Computed values

[r2SCAN+rVV10//rev-vdW-DF2] RuCl4 adsorbed on an aluminum-terminated RuAl(100) slab precovered with 5.6 chlorine atoms per nm², slab area 1.07 × 10⁻¹⁴ cm² per cell (remark: the same calculation in rev-vdW-DF2 missed its lab check on clean surfaces; the search may have missed a lower arrangement of the layer; may be bound too weakly, as this method favours another spin): surface binding energy of the adsorbate, Eb (negative if bound) = -5.19 eV, shift in adsorption energy vs. the clean surface (positive if weaker) = 1.86 eV
[PBE0-D3(BJ)//ωB97X-D3(BJ)] gas-phase dissociative electron attachment e⁻ + SbCl2(NHtBu) → SbCl2⁻ + NHtBu (remark: not checked against measurements; a ground state's spin is unsure): thermochemical threshold at 0 K = 0.83 eV
[DD-PBE0 on HSE06 geometries] 4H-silicon carbide (space group P63mc, #186), arsenic–boron defect pair (As_Si–B_C), 4H polytype, charge +1, spin 1/2, on the quasi-cubic site of C and the quasi-cubic site of Si, about C1 symmetry, nucleus: B with 3 Si at 1.93 to 2.00 Å and 1 As at 1.94 Å, part of the defect and with the most spin (remark: probably depends on the cell's size): isotropic component of the boron-11 hyperfine interaction = 8.71 MHz, A_dip(¹¹B) (A∥ = A_iso + 2A_dip) = 19.1 MHz, e²qQ/h for ¹¹B = -1.48 MHz, site spin magnetisation (Voronoi-cell integration) = 0.260 electrons
[DFT (r2SCAN)] zircon-type ZrSiO4, lanthanum–hydrogen defect pair (La_Zr–H_i), charge 0, C1 symmetry, local vibrational mode: the 3rd highest of 4, mostly of atoms other than the defect's H, in a phonon gap (remark: its lab check passed, but had no case like this): H→D isotope shift of the defect's harmonic vibrational frequency = -15.0 cm-1, harmonic H/D frequency ratio with the defect's H replaced by D = 1.020